First-principles data

Task: estimate the PBE result for PbTiO2S [P4/mmm] (at 2.5 GPa).
Answer: average volume per atom 15.4 Å^3/atom